Calculated properties

hexafluorobutadiene adsorbed on Ge(100)-(2×1), with one H on each dimer atom, undissociated, 0.78 molecules/nm² by r2SCAN+rVV10 (remark: at best metastable, as a reacted form is lower in r2SCAN+rVV10) → net Bader charge on the adsorbate -0.05 e, vacuum level shift on adsorption -0.16 eV
gas-phase dissociation SnH(NMe2)⁻ → Sn(NMe2) + H⁻ by ωB97M-V//ωB97X-D3(BJ) (remark: not checked against measurements) → dissociation energy at 0 K 2.56 eV
ZrO₂ in the polar orthorhombic Pca2_1 phase, +3% biaxially strained (111) film, homogeneous polarization reversal by polar/spacer layer interchange by HSE06 on r2SCAN+rVV10 geometries (remark: not checked against measurements; may be too low, as this method's own top may lie elsewhere; another path to the same state is lower) → switching barrier 10.4 meV per formula unit
SiH₃F* dissociation to SiH₂F* + H* at the (111) surface of rhodium by harmonic transition-state theory on r2SCAN+rVV10//rev-vdW-DF2 (remark: the same calculation in rev-vdW-DF2 missed its lab check on barriers; it probably has a faster way to split; no saddle was found on the path; the slab's lower magnetic state isn't used; a reactant or product has no intact minimum; further bonds break past the saddle) → log10 of the backward rate constant in s⁻¹ (300 °C, per site at unit coverages) -0.8
two-atom system of uncharged Y and Ba in free space, pair energy minus the sum of the isolated-atom energies, lowest state found by scalar-relativistic LDA (remark: not checked against measurements) → interaction energy (0.35 Å apart) 8342.2 eV, interaction energy (0.4 Å apart) 5716.4 eV, interaction energy (0.45 Å apart) 4097.3 eV, interaction energy (0.5 Å apart) 3043.2 eV, interaction energy (0.6 Å apart) 1752.5 eV, interaction energy (0.7 Å apart) 1024.2 eV
c-Si, S-vacancy complex, charge -1, spin 1/2, about Cs symmetry, nucleus: Si with 3 Si at 2.36 to 2.43 Å, with the most spin, mean of 2 alike by DD-PBE0 on HSE06 geometries (remark: sensitive to the k-mesh; rough, as it's sensitive to the k-mesh; the isotropic part lacks core polarization) → isotropic ²⁹Si hyperfine coupling a -465 MHz, axial ²⁹Si hyperfine coupling b (A∥ = a + 2b) -17.7 MHz
amorphous Ga₂O₃, Ga atom (bonded to 4 O; 3.84 Å from the defect) at an O vacancy (charge 0; the missing O was bonded to 3 Ga; nearest metals Ga at 1.5 Å, Ga at 1.7 Å, Ga at 2.0 Å, Ga at 2.8 Å and Ga at 3.1 Å) by r2SCAN (remark: such values missed their lab check; a learned potential made the glass) → quadrupole coupling C_Q of ⁷¹Ga 3.2 MHz, field-gradient asymmetry η 0.64
OH-terminated amorphous Ta₂O₅ (4.7 OH nm⁻²), reaction Ru(tmm)(CO)3 → Ru(tmm)(CO)2* + CO (Ru(tmm)(CO)3 = tricarbonyl(trimethylenemethane)ruthenium) at a full inhibitor layer of acetylacetone (enol) (bound by Hacac + OH* → C5H7O2* + H2O; 3.1 per nm²), 1.27 nm² supercell by HSE06-D3(BJ)//r2SCAN+rVV10 (remark: not checked against measurements; an unconfirmed saddle; one patch of a glass that a learned potential made; the slab has a lower form) → transition-state energy (relative to the separated reactants) 1.31 eV, activation barrier (from the adsorbed state) 2.05 eV, shift of the transition-state energy by the inhibitor (inhibited less uninhibited surface, each at its best site) 0.66 eV
cubic BAs (F4̄3m), Se at the As position by HSE06 (remark: a less sure level; may be too deep; this method missed its lab check) → transition level above valence band (+1/0) 1.80 eV, transition level below conduction band (+1/0) 0.02 eV
InGaZnO₄ quenched into the amorphous state at 270 K ps⁻¹, Ga atom (bonded to 4 O at 1.78 to 1.92 Å), melt-quench model no. 1, without defects by HSE06 on r2SCAN geometries (remark: such values missed their lab check; a learned potential made the glass; the sign means little, as η is near 1) → quadrupole coupling C_Q of ⁷¹Ga -19.2 MHz
transition state (TS) of Si(CH₃)₃(OCH₃)(g) + SiH(OSiH₃)₃(g) → SiH(CH₃)₃(g) + Si(OCH₃)(OSiH₃)₃(g), singlet path; second reactant: a molecular model of a hydride; surface modeled: silica by ωB97X-D3(BJ) → Si-O distance (breaking bond) 1.97 Å, Si-O Mayer bond order (breaking bond) 0.48, Si-H distance (breaking bond) 1.69 Å, Si-H Mayer bond order (breaking bond) 0.37, Si-H distance (forming bond) 1.66 Å, Si-H Mayer bond order (forming bond) 0.53
alpha-quartz SiO₂ (P3₂21), Cu interstitial, charge +2, spin 1/2, about C1 symmetry, nucleus: Si with 4 O at 1.57 to 1.69 Å, 2.76 Å from the atom with the most spin, the lower in isotropic coupling's size of 2 such by HSE06 → net spin on the atom (in its Voronoi cell) -0.001 electrons, net d spin on the atom (in its PAW sphere) -0.001 electrons
gas-phase reaction [Lu(NEt2)3]2 → 2 Lu(NEt2)3 by a collision-limit estimate on ωB97M(2)//PBE0-D3(BJ) (remark: not checked against measurements) → log10 of an upper bound on the high-pressure rate constant in s⁻¹ (200 °C) -5.5, log10 of an upper bound on the high-pressure rate constant in s⁻¹ (300 °C) -0.7, log10 of an upper bound on the high-pressure rate constant in s⁻¹ (400 °C) 2.6
Sc-doped polar orthorhombic Hf₀.₅Zr₀.₅O₂ (Pca2₁) with Sc on 6.25% of cation sites and charge-compensating vacancies on 1.56% of O sites, biaxially strained (0%) (111) film, single Hf₁₅Zr₁₅Sc₂O₆₃ SQS, coherent polarization reversal through the tetragonal structure by HSE06 on r2SCAN+rVV10 geometries (remark: not checked against measurements) → switching barrier 46.8 meV per formula unit
cyclo[C(CH₃)CH₂CH₂CH₂CH]* dissociation to cyclo[C(CH₃)CH₂CH₂CHCH]* + H* over the Sc/Si-terminated (010) surface of ScSi (indexed with c < a < b) by rev-vdW-DF2 (remark: this method missed its lab check; the program warned about an electronic state) → activation barrier from the adsorbed reactant 0.63 eV, energy of the transition state relative to the gas-phase reactant -0.24 eV
appearance of Sn⁺ from gas-phase SnI under electron impact (co-products: I + 2 e⁻) by r2SCAN-D4//ωB97X-D3(BJ) (remark: not checked against measurements) → thermochemical threshold energy at 0 K 10.11 eV